clean monoclinic ZrO2(-111) substrate after AlCl3 adsorption, coverage 0.75 × 10¹⁴ cm⁻², molecular state
functional: r²SCAN+rVV10
remark: at best metastable, as a reacted form is lower in r2SCAN+rVV10
Q_Bader(adsorbate), net: 0.07 e
vacuum level shift upon adsorption: 0.79 eV

gas-phase ion-pair formation e⁻ + ZnEt(SH) → Zn(SH)⁻ + C2H5⁺ + e⁻
functional: CCSD(T)//ωB97X-D3(BJ)
remark: not checked against measurements
0 K thermochemical limit for the reaction: 9.32 eV